DFT results

Calculations on a neutral Li interstitial in Li (Im-3m) (54-atom cell) with DFT-PBEsol yield a DOS within ~0.4 eV of E_F of 0.476 states/eV per atom.